Simulation summary

At the r²SCAN level, C on O's site next to Ta on Hf's site in HfO2 (space group Pca21) (charge -3, at a 4-fold site of O, C1 symmetry, atom: the defect's C, with 1 Ta, 3 Hf and 1 O as neighbours) shows a largest eigenvalue of the on-site force-constant matrix (all other atoms held fixed) of 30.1 eV/Å², a middle eigenvalue of the on-site force-constant matrix with all other atoms held fixed of 20.4 eV/Å² and a minimum principal value of the onsite force-constant tensor Φ_ii (all other atoms clamped) of 18.3 eV/Å².